First-principles data

Calculations on an O atom (neighbours Ga at 1.95 Å (which has 5 O), Ga at 2.11 Å (4 O), In at 2.15 Å (5 O), In at 2.22 Å (5 O); 2.49 Å from the defect) at an O vacancy holding two H (charge 0; as two H on metals; the missing O was bonded to 3 In and 1 Ga; nearest metals Ga at 1.9 Å, In at 2.2 Å, In at 2.3 Å, In at 2.5 Å and In at 3.4 Å) in amorphous indium gallium oxide with an atomic In:Ga ratio of 2:1 with r2SCAN (remark: not checked against measurements; a learned potential made the glass; with the core hole its sign may differ) yield an initial-state O 1s core-level shift (CLS) from the mean O binding energy in the defect-free film of 0.27 eV and an initial-state chemical shift of the O 1s XPS binding energy from the same atom's defect-free value of 0.21 eV. Calculations on the reaction N-H* + Ru(acac)3 → N-Ru(acac)2* + Hacac (Ru(acac)3 = tris(acetylacetonato)ruthenium) on amorphous Si3N4 with 4.3×10¹⁴ cm⁻² NH2 and 4.3×10¹⁴ cm⁻² NH (A = 2.33 nm², P = 10 Pa) with transition-state theory on rev-vdW-DF2//r2SCAN+rVV10 (remark: this method missed its lab check on sticking probabilities; its edge-sharing tetrahedra may be unusually reactive; one patch of a glass that a learned potential made; the slab has a lower form) yield an Arrhenius Ea of the reaction from the adsorbed state at 250 °C of 1.58 eV, a log10 k_fwd (k_fwd in s⁻¹, adsorbed reactant) at 250 °C of -2.6, a decadic logarithm of the reverse reaction rate constant, k in s⁻¹, at 250 °C of 7.8 and a log10 of the reactive sticking coefficient at 250 °C of -14.4. With rev-vdW-DF2, we obtain for Al(N(CH3)2)2Cl on the Al termination of Al3Ti(110) (remark: this method missed its lab check on binding energies) a harmonic Gibbs free energy of adsorption at 10 Pa and 200 °C of -1.24 eV, a harmonic Gibbs free energy of adsorption at 10 Pa and 300 °C of -0.92 eV and a harmonic Gibbs free energy of adsorption at 10 Pa and 400 °C of -0.61 eV. Calculations on the reaction O-WF5* + SiH4 → O-WHF4* + SiH3F (ligand swap with a co-reactant; following O-H* + WF6 → O-WF5* + HF; the grafted W is bonded to one O of the surface) on α-cristobalite SiO2(101) with 4.9 single Si-OH groups per nm² (1.63 nm² surface cell) with transition-state theory on r2SCAN+rVV10 (remark: not checked against measurements) yield a log10 of the rate constant in s⁻¹ from the adsorbed state at 300 °C of 1.3 and a log10 of the rate constant in s⁻¹ from the adsorbed state at 400 °C of 2.7. With B2GP-PLYP-D3(BJ)//ωB97X-D3(BJ), we obtain for the gas-phase dissociation CH2NMe2 → MeN=CH2 + CH3 (parent molecule: dimethylaminomethyl radical) (remark: not checked against measurements) a bond cleavage energy at 0 K of 0.81 eV. With harmonic transition-state theory on optB88-vdW//rev-vdW-DF2, we obtain for the reaction CHC* → CH* + C* on Si-terminated tetragonal WSi2(112) (remark: the same calculation in rev-vdW-DF2 missed its lab check on barriers; the surface itself rearranges; a much lower path may exist) a base-10 logarithm of the per-site reverse rate constant in s⁻¹ at 300 °C and unit coverages of -0.2. With transition-state theory on rev-vdW-DF2//r2SCAN+rVV10, we obtain for the etch step *AlCl2 + *Cl → AlCl3(g) (the Al is an adatom, and takes Cl from the terrace) on Al(111) with 0.9 Cl/nm² on the terrace (1.10 nm² surface cell) (remark: not checked against measurements; the products lie above the transition state) a log10[k(25 °C)/s⁻¹] for crossing the barrier of 11.4, a log10[k(250 °C)/s⁻¹] for crossing the barrier of 11.9 and a log10[k(600 °C)/s⁻¹] for crossing the barrier of 12.1. Calculations on the aqueous cleavage of the Si-O bond of Si(OH)3-OH by water (3 further explicit waters, in pure water, associative path) with DLPNO-CCSD(T)/CBS//B3LYP-D4 plus ωB97M-V/SMD solvation (remark: this method missed its lab check; the change with temperature is unreliable) yield a base-10 logarithm of the per-bond Eyring rate (s⁻¹) in neat water at 80 °C of -3.7 and a base-10 logarithm of the per-bond Eyring rate (s⁻¹) in neat water at 160 °C of -2.5. Calculations on an O atom (bonded to 1 In, 1 Ga and 1 Zn; 3.24 Å from the defect) at an O vacancy holding one H (charge -1; as H on metal; the missing O was bonded to 2 In and 1 Ga; nearest metals Ga at 1.8 Å, In at 2.2 Å, Zn at 2.7 Å, Ga at 3.0 Å and In at 3.2 Å) in low-density a-InGaZnO4 (ρ = 4.75 g/cm³) with LAK on r2SCAN geometries (remark: such values missed their lab check; a learned potential made the glass; it may ionize in a larger cell; metals trap two of the electrons, and in HSE06 such forms are almost never as stable as charge +1) yield a ¹⁷O QCC (C_Q) of 3.28 MHz. Calculations on the gas-phase dissociative ionization e⁻ + Si(NMe2)(OMe)2 → Si(NMe2)(OMe)⁺ + OCH3 + 2 e⁻ with ωB97M-V//ωB97X-D3(BJ) (remark: not checked against measurements) yield a thermochemical threshold Eth(0 K) of 10.69 eV. With PBEsol ΔSCF on r2SCAN+rVV10 geometries, we obtain for an I atom (bonded to Si) of intact adsorbed SiH2I2 on Al2O3(0001) (α phase, clean surface) (adsorbed at an areal density of 0.73/nm²) (remark: not checked against measurements; at best metastable, as a reacted form is lower) an I 3d5/2 binding energy minus that of I bonded to Si in gaseous SiH2I2 of -1.39 eV. Calculations on Hf at an interstitial site in Si (charge +2, spin 1, about C3v symmetry, nucleus: Si with 4 Si at 2.35 to 2.36 Å, 4.53 Å from the atom with the most spin, mean of 6 alike) with HSE06 (remark: the ground state is unsure; the isotropic part lacks core polarization) yield an isotropic part of the ²⁹Si hyperfine tensor of -8.86 MHz and a ²⁹Si dipolar hyperfine coupling T (A∥ = a_iso + 2T) of -0.25 MHz. With r2SCAN-D4/SMD//B3LYP-D4, we obtain for Si–Si bond oxidation by HO2⁻ in water at a Si(OH)2-Si edge site of the H-capped Si10 cage cluster modeling Si(100) (microsolvated by 3 additional H2O, c(etchant) = 1 mol/L, oxidation in multiple steps) (remark: this method missed its lab check; the change with temperature is unreliable) a log10 of the pseudo-first-order Eyring rate constant per bond in s⁻¹ at 80 °C and 1 mol/L etchant of 7.5. With PBEsol + Landauer transport, we obtain for the asymmetric 33.6° grain boundary (-2 -13 5)/(-3 -3 2) (Σ33) in CsCl-type RhAl (remark: the same calculation in r2SCAN missed its lab check on pure metals' clean boundaries; a form of nearly equal energy has another resistance) a resistance-area product of 3.50 fΩ m², a mean electron reflectance with the (-2 -13 5) grain as the incident side of 61.6 %, a mean electron reflectance with the (-3 -3 2) grain as the incident side of 59.8 % and an area-normalized Landauer conductance of 0.1735 ×10¹⁵ S/m². With HSE06 (relaxed in HSE06), we obtain for interstitial H in amorphous In-Ga-Zn oxide (In:Ga:Zn = 2:1:3) (mean over samples, Fermi level at the conduction band minimum, against ½H2) (remark: a learned potential made the glass; the activation energy is too high, to judge by measurements) a sum of the lowest formation energy and the long-range migration barrier, charge +1 of 0.13 eV. With HSE06 on r2SCAN+rVV10 geometries, we obtain for zinc blende Ga0.75Sc0.25N doped with 12.5% La on the cation sites (zero pressure, one Ga30Sc12La6N48 SQS) (remark: not checked against measurements) an E − Ewz of 61.3 meV per formula unit. With r2SCAN+rVV10, we obtain for the reaction La-O + NH3 → La-NH2 + H-O of one molecule with one La-O bond in LaAlO3 (amorphous) (at one 2.37 Å bond picked for a low product, with the attacked La bonded to 6 O, and the leaving O to 4 La at angles of 96°, 115° and 138° to the bond) (remark: barely checked against measurements; a learned potential made the glass; other bonds change too; probably about 0.2 eV too low, to judge by coupled cluster on molecules; the search is unsure in glasses with a metal; includes the molecule's move from another atom, where it may react more easily; the attacked bond doesn't fully break) an energy barrier relative to the most stable pre-reaction complex at the bond of 1.78 eV. Calculations on W-site Sb in 2H-WS2 (P63/mmc) with r2SCAN+rVV10 with HSE06 band edges (remark: such peaks were too low in GaN; this method missed its lab check on levels) yield a luminescence band maximum for radiative capture of an electron by the defect with charge 0 of 1.19 eV. Calculations on MoOCl4 adsorbed on a full inhibitor layer of pyridine (bound by pyridine → C5H4N* + ½ H2; 4.7 per nm²), less one molecule per cell, on clean tungsten (110) surface (1.48 nm² supercell) with rev-vdW-DF2//r2SCAN+rVV10 (remark: not checked against measurements; the inhibitors move aside, over an unknown barrier) yield a molecular adsorption energy (negative if bound) of -2.32 eV. With RPBE, we obtain for Al on Nb's site in Nb (Im-3m) (remark: the same calculation in PBEsol missed its lab check) a principal value of the isotropic elastic dipole tensor, P (positive = expansive) of -2.4 eV. Calculations on S substituting for Ru at the coincidence interface of RuAl(110) with Ti-terminated TiN(111) (A = 1.64 nm² per solute, coincidence lattice of 13:21 surface meshes, azimuthal rotation 11.3°, TiN strained by 1.7% and -1.2%) with PBEsol (remark: not checked against measurements; an idealized interface, with no sites tried inside the TiN) yield an E_seg,min (from a substitutional site in bulk RuAl, negative if bound) of -1.46 eV. With transition-state theory on rev-vdW-DF2//r2SCAN+rVV10, we obtain for the reaction MoO2Cl* → MoO2* + Cl* (further dissociation; following MoO2Cl2 → MoO2Cl* + Cl*; the grafted Mo is bonded to two O of the surface) on bare anatase TiO2 (101) slab (1.16 nm² surface cell) (remark: not checked against measurements) a lg(k/s⁻¹) at 100 °C of -1.1, a lg(k/s⁻¹) at 200 °C of 1.6, a lg(k/s⁻¹) at 300 °C of 3.5 and a lg(k/s⁻¹) at 400 °C of 4.7. With optB88-vdW//rev-vdW-DF2, we obtain for the reaction Co(iPr-amd)* → Co(CH3CH(CH2)NC(CH3)NCH(CH3)CH3)* + H* on Co(0001) (iPr-amd: N,N'-diisopropylacetamidinate) (remark: this method puts whole depositions too far uphill) a ΔrE for separately adsorbed species of 0.04 eV. Calculations on dissociation of adsorbed AlH(acac) into adsorbed AlH and adsorbed acetylacetonate on the (110) surface of Mo (acac: acetylacetonate) with harmonic transition-state theory on optB88-vdW//rev-vdW-DF2 (remark: the same calculation in rev-vdW-DF2 missed its lab check on barriers; DFT didn't follow the whole path) yield a log10 of the forward rate constant in s⁻¹ at 200 °C of 6.2, a log10 of the forward rate constant in s⁻¹ at 300 °C of 7.5, a log10 of the forward rate constant in s⁻¹ at 400 °C of 8.5 and a base-10 logarithm of the per-site reverse rate constant in s⁻¹ at 300 °C and unit coverages of 8.6. With r2SCAN with half a core hole, we obtain for an O atom (neighbours Zn at 1.96 Å (which has 4 O), In at 2.05 Å (4 O), In at 2.14 Å (5 O); 2.45 Å from the defect) at an O vacancy (charge +2; the missing O was bonded to 2 In and 1 Ga; nearest metals In at 2.2 Å, Ga at 2.5 Å, In at 2.5 Å, Zn at 3.4 Å and In at 3.9 Å) in amorphous indium gallium zinc oxide with an atomic ratio of In:Ga:Zn = 1:1:2 (remark: such values missed their lab check; a learned potential made the glass; includes a lasting rearrangement of the glass) a chemical shift of the O K absorption edge onset vs. the same atom with the defect absent of -0.14 eV and an O K-edge absorption centroid shift relative to the same atom without the defect of -0.16 eV. Calculations on a single Cu adatom on clean ZrN(100) (prior to any reaction with the substrate) with r2SCAN+rVV10 (remark: this method missed its lab check) yield an adatom adsorption energy vs. free atom, sign chosen so that positive means bound of 2.48 eV. Calculations on wurtzite-structure GaN with 6.25% cation-site occupancy by hafnium and 2.08% charge-compensating metal-site vacancies (zero pressure, one Ga44Hf3N48 SQS) with PBEsol (remark: the same calculation in r2SCAN+rVV10 missed its lab check) yield an ion-clamped dielectric constant perpendicular to c of 5.99 and an εzz^∞ (z ∥ c) of 6.18. With transition-state theory on rev-vdW-DF2//r2SCAN+rVV10, we obtain for trimethylamine adsorbed on amorphous HfO2 with 6.7 OH per nm² (1.19 nm² cell, gas at 10 Pa) (remark: not checked against measurements; one patch of a glass that a learned potential made) a base-10 logarithm of the equilibrium fractional coverage of the intact adsorbate at 250 °C, without reactions of -4.5. With r2SCAN, we obtain for the intrinsic stacking fault on (1 1 1) with displacement vector 1/6[1 1 -2] in fcc Cu a largest-hole radius (distance to nearest atomic nucleus) of 1.79 Å. Calculations on the TS3 structure on the Si–Ge cleavage pathway of SiH2(OH)-Ge(SiH3)3 (a molecular model of SiGe) reacting with HF in water (3 further explicit waters, etchant at 1 mol/L, associative path; at this point: H transfer) with B3LYP-D4/C-PCM yield a Si–Ge distance to the leaving group of 4.613 Å and a magnitude of the unstable-mode frequency of 1115 1/cm. Calculations on loss of Cl⁻ from gaseous AuCl(PH3)⁻ to give Au(PH3) with ωB97M-V//ωB97X-D3(BJ) (remark: not checked against measurements; the ion may have a lower form) yield a dissociation energy D_0 of 1.14 eV. Calculations on ring-opening reaction of cyclo[CCCCHCHCH]* to adsorbed CCHCHCHCC over Ir(111) with RPBE//rev-vdW-DF2 (remark: not checked against measurements) yield a ΔrE for separately adsorbed species of -0.78 eV.